Simulation summary

Within r²SCAN, Sr2Pt3AuIn4 (space group P-4m2) is found to have a formation energy per atom of -0.8 eV atom⁻¹.
HfPd5Al (space group P4/mmm) was studied in r²SCAN, where its formation energy per atom equals -0.8 eV atom⁻¹.
Within r²SCAN, Fe5Ga2Si (space group I4/mmm) is found to have a formation energy per atom of -0.1 eV atom⁻¹.
Within r²SCAN+U, Mn3(AsO4)2 (manganese(II) arsenate) (space group P21/c) is found to have a formation energy per atom of -1.8 eV atom⁻¹. When Mn3(AsO4)2 (phase not stated) is measured, the formation enthalpy is -2366.3 kJ/mol (single crystal, 298.15 K).
Within r²SCAN, Hf3Mn7Fe2 (space group R-3m) is found to have a formation energy per atom of 0.0 eV atom⁻¹.
Within r²SCAN, Au3As (space group Pmmn) is found to have a formation energy per atom of 0.1 eV atom⁻¹.
Within r²SCAN, TlNb(PO4)2 (space group C2/m) is found to have a formation energy per atom of -2.4 eV atom⁻¹.
Rh2Pd2Pt3 (space group C2/m) was studied in r²SCAN, where its formation energy per atom equals 0.0 eV atom⁻¹.
Within r²SCAN, Ni4GeP (space group Pnma) is found to have a formation energy per atom of -0.4 eV atom⁻¹.
Within r²SCAN, Mg3Cu5 (space group P4/mmm) is found to have a formation energy per atom of 0.0 eV atom⁻¹.
Sr5CaMg (space group P4/mmm) was studied in r²SCAN, where its formation energy per atom equals 0.1 eV atom⁻¹.
BaNiNp2S4 (space group Cmcm) was studied in r²SCAN, where its formation energy per atom equals -1.9 eV atom⁻¹.
Mg30TiVO32 (space group P4/mmm) was studied in r²SCAN+U, where its formation energy per atom equals -3.0 eV atom⁻¹.
Within r²SCAN, Bi3O3(PO4) (space group C2/m) is found to have a formation energy per atom of -1.7 eV atom⁻¹.
K3CuP2S7 (space group P21/c) was studied in r²SCAN+rVV10, where its formation energy per atom equals -0.9 eV atom⁻¹.
WRh3Ir2 (space group Pmmn) was studied in r²SCAN, where its formation energy per atom equals -0.2 eV atom⁻¹.
SmTb(PO4)2 (space group I-4m2) was studied in r²SCAN, where its formation energy per atom equals -3.3 eV atom⁻¹.
Hf2MnCu (space group Fm-3m) was studied in r²SCAN, where its formation energy per atom equals 0.0 eV atom⁻¹.
CdSnCl4 (space group P2/m) was studied in r²SCAN+rVV10, where its formation energy per atom equals -1.3 eV atom⁻¹.
Within r²SCAN+rVV10, La5RhBi2 (space group Pnma) is found to have a formation energy per atom of -0.9 eV atom⁻¹.
Ta2Nb3W2 (space group C2/m) was studied in r²SCAN, where its formation energy per atom equals 0.0 eV atom⁻¹.
Within r²SCAN, Y3Fe7Al2 (space group R-3m) is found to have a formation energy per atom of -0.1 eV atom⁻¹.
Co2F5 (space group Cc) was studied in r²SCAN+U, where its formation energy per atom equals -2.2 eV atom⁻¹.
Within r²SCAN, Zr3Ru2In (space group P4/mmm) is found to have a formation energy per atom of -0.6 eV atom⁻¹.